Computed values

Within phonons alone in r2SCAN, at 300 K, tetragonal La3Nb2N6 (I4/mmm) is found to have an electron λ_mfp(300 K) of 6.7 nm.

rhombohedral CsNi3HgS2 (R-3m) was studied in phonons alone in PBEsol, at 300 K, where its electron λ_mfp(300 K) equals 22.8 nm.

trigonal K4Cl (P-3m1) was studied in phonons alone in PBEsol, at 300 K, where its electron λ_mfp(300 K) equals 26.3 nm.

TiMoH4 (P4/mmm) was studied in phonons alone in PBEsol, at 300 K, where its electron λ_mfp(300 K) equals 4.6 nm.